{"formula": "rutile SnO2", "sg": "P42/mnm", "case": "Pd on Sn's site, charge -1, spin 1/2, about C2h symmetry, nucleus: Pd with 6 O at 2.03 to 2.19 Å, part of the defect and with the most spin", "xc": "PBEsol on HSE06 geometries", "net spin within the atom's Voronoi cell [electrons]": 0.524}
{"formula": "zircon (ZrSiO4)", "case": "substitutional F on the O site next to substitutional N on the O site, charge -1, spin 1/2, about Cs symmetry, nucleus: Si with 4 O at 1.61 to 1.63 Å, 3.67 Å from the atom with the most spin, mean of 2 alike", "xc": "DD-PBE0 on HSE06 geometries", "remark": "this charge is never the stable one", "net spin within the atom's Voronoi cell [electrons]": 0.005}